DFT results

Calculations on the reaction Co(CH2CHCH2)(CO)3* → Co(CO)3* + CH2CHCH2* on Si-terminated CoSi2(111) precovered with 2.7 N(CH3)2 per nm² (surface cell area 1.49 nm²) with harmonic transition-state theory on RPBE//rev-vdW-DF2 (remark: the path may rise further; a lower path may have been missed; only an estimate, as no saddle converged; may be too fast, as any rise to the separated fragments isn't counted; the reactant is unbound in this method, so this means little) yield a log10 kf(200 °C) in s⁻¹ of -1.2, a log10 kf(300 °C) in s⁻¹ of 1.3 and a log10 kf(400 °C) in s⁻¹ of 3.0.

With harmonic transition-state theory on RPBE//rev-vdW-DF2, we obtain for RuCl4* + Si* → RuCl3* + SiCl* over Ru(0001) at an Si precoverage of 11.8 per nm² (surface cell area 1.02 nm²) (remark: it may split as it lands; the layer has a lower arrangement that the search missed; the barrier may be too high, as the path starts above the reactants' lowest state; the surface itself rearranges; a lower path, on which other bonds change too, may exist; only an estimate, as no saddle converged; may be too fast, as any rise to the separated fragments isn't counted) a log10 k_fwd (s⁻¹ per site, unit coverages) at 200 °C of -1.6, a log10 k_fwd (s⁻¹ per site, unit coverages) at 300 °C of 1.1 and a log10 k_fwd (s⁻¹ per site, unit coverages) at 400 °C of 3.0.

Calculations on the reaction Ni(tmeda)* → Ni(CH3N(CH2)CH2CH2N(CH3)CH3)* + H* on Al-terminated Ni2Al3(10-11) (tmeda: tetramethylethylenediamine) with harmonic transition-state theory on r2SCAN+rVV10//rev-vdW-DF2 (remark: the same calculation in rev-vdW-DF2 missed its lab check on barriers) yield a log10 kf(200 °C) in s⁻¹ of -1.2, a log10 kf(300 °C) in s⁻¹ of 1.2, a log10 kf(400 °C) in s⁻¹ of 2.9 and a 300 °C reverse rate constant per site at unit coverages, log10(k/s⁻¹) of -2.0.

With harmonic transition-state theory on RPBE//rev-vdW-DF2, we obtain for the elementary step Ru(CO)4* → Ru(CO)3* + CO* on RuAl(110) with mixed Al/Ru termination (remark: a bond is so stretched that an adsorbate may be little more than its pieces; a ligand is bound by another atom than usual; the barrier may be far too high, as the path may not begin at the reactant's lowest pose; it probably has a faster way to split; the saddle is mainly another motion than the bond's breaking; further bonds break past the saddle) a log10 kf(200 °C) in s⁻¹ of 12.9, a log10 kf(300 °C) in s⁻¹ of 13.1 and a log10 kf(400 °C) in s⁻¹ of 13.1.

With harmonic transition-state theory on rev-vdW-DF2, we obtain for CH2CHCHCH2* → CH2CHCHCH* + H* on Hf/N-terminated HfN(100) (remark: this method missed its lab check on barriers) a log10 kf(200 °C) in s⁻¹ of -3.4, a log10 kf(300 °C) in s⁻¹ of -0.4, a log10 kf(400 °C) in s⁻¹ of 1.6, a 300 °C reverse rate constant per site at unit coverages, log10(k/s⁻¹) of 5.4 and a log10 of the reaction probability per incident gas molecule at 300 °C of 0.0.

Calculations on the reaction Ir(EtCp)(cod)* → Ir(EtCp)* + cod* on Ir(111) precovered with 3.7 CO per nm² (1.61 nm² cell, cod: 1,5-cyclooctadiene) with harmonic transition-state theory on optB88-vdW//rev-vdW-DF2 (remark: the same calculation in rev-vdW-DF2 missed its lab check on clean surfaces' barriers; the barrier may be too high, as the path starts above the reactants' lowest state; a lower path, on which other bonds change too, may exist; DFT didn't follow the whole path; may be too fast, as any rise to the separated fragments isn't counted) yield a log10 kf(200 °C) in s⁻¹ of -6.3, a log10 kf(300 °C) in s⁻¹ of -2.9, a log10 kf(400 °C) in s⁻¹ of -0.4 and a log10(reaction probability per collision from the gas) at 300 °C, site blocking by the layer ignored of -6.5.

Calculations on the reaction HCOOH* → COOH* + H* on Mo(110) precovered with 1.1 PhMe per nm² (1.75 nm² cell) with harmonic transition-state theory on r2SCAN+rVV10//rev-vdW-DF2 (remark: the same calculation in rev-vdW-DF2 missed its lab check on clean surfaces' barriers; the barrier may be too high, as the path starts above the reactants' lowest state) yield a log10 kf(200 °C) in s⁻¹ of 10.9, a log10 kf(300 °C) in s⁻¹ of 11.4, a log10 kf(400 °C) in s⁻¹ of 11.8 and a 300 °C reverse rate constant per site at unit coverages, log10(k/s⁻¹) of 4.7.

With harmonic transition-state theory on rev-vdW-DF2, we obtain for the loss of one H atom from adsorbed CH3CH2CHCH2 to the Rh(100) surface, leaving CH3CHCHCH2* and H* (remark: this method missed its lab check on barriers) a log10 kf(200 °C) in s⁻¹ of 11.7, a log10 kf(300 °C) in s⁻¹ of 11.9, a log10 kf(400 °C) in s⁻¹ of 12.1, a 300 °C reverse rate constant per site at unit coverages, log10(k/s⁻¹) of 6.5 and a log10 of the reaction probability per incident gas molecule at 300 °C of 0.0.

Calculations on AlI3* → AlI2* + I* on Al/Cu-terminated θ-CuAl2(101) with harmonic transition-state theory on rev-vdW-DF2 (remark: this method missed its lab check on barriers) yield a log10 kf(200 °C) in s⁻¹ of 12.2, a log10 kf(300 °C) in s⁻¹ of 12.2, a log10 kf(400 °C) in s⁻¹ of 12.2, a 300 °C reverse rate constant per site at unit coverages, log10(k/s⁻¹) of 11.5 and a log10 of the reaction probability per incident gas molecule at 300 °C of 0.0.

Calculations on the elementary step MoO(OH)Br2* + * → MoOBr2* + OH* on Si-terminated Mo5Si3(110) with harmonic transition-state theory on rev-vdW-DF2 (remark: this method missed its lab check on barriers) yield a log10 kf(200 °C) in s⁻¹ of 10.3, a log10 kf(300 °C) in s⁻¹ of 11.0, a log10 kf(400 °C) in s⁻¹ of 11.4 and a 300 °C reverse rate constant per site at unit coverages, log10(k/s⁻¹) of 9.5.

Calculations on SiH2Cl2* dissociation to SiHCl2* + H* on the Si-terminated (011) surface of MnP-type RhSi, axes ordered b < a < c, with a precoverage of 12.6 Si per nm² (surface cell area 1.58 nm²) with harmonic transition-state theory on rev-vdW-DF2 (remark: this method missed its lab check on clean surfaces' barriers; the search may have missed a lower arrangement of the layer) yield a log10 kf(200 °C) in s⁻¹ of 7.4, a log10 kf(300 °C) in s⁻¹ of 8.1, a log10 kf(400 °C) in s⁻¹ of 8.5, a 300 °C reverse rate constant per site at unit coverages, log10(k/s⁻¹) of 2.1 and a log10 of the reaction probability per incident gas molecule at 300 °C of -4.3.

With harmonic transition-state theory on optB88-vdW//rev-vdW-DF2, we obtain for the reaction TiCpCl3* → TiCpCl2* + Cl* on Al-terminated γ-TiAl(110) precovered with 7.3 CH3 per nm² (surface cell area 1.37 nm²) (remark: the same calculation in rev-vdW-DF2 missed its lab check on clean surfaces' barriers; the surface itself rearranges; the layer rearranges into a lower form than its reference; counts from the reactant's rearranged layer; may be too fast, as any rise to the separated fragments isn't counted) a log10 kf(200 °C) in s⁻¹ of -0.6, a log10 kf(300 °C) in s⁻¹ of 1.5 and a log10 kf(400 °C) in s⁻¹ of 3.1.